First-principles data

DFT-PBEsol predicts that InSc2BN4 (Cm, No. 8) has a mean distance from the Sc site to its 4 nearest neighbours of 2.083 Å.
DFT-PBE predicts that ScAl3N4 (Cm) has a mean distance from the Sc site to its 4 nearest neighbours of 2.053 Å.
DFT-PBEsol predicts that ordered Sc0.125Al0.875N (Cm, No. 8) has a mean distance from the Sc site to its 4 nearest neighbours of 2.033 Å.
DFT-PBE predicts that ScIn3O6 (Cm, No. 8) has a mean distance from the Sc site to its 4 nearest neighbours of 2.125 Å.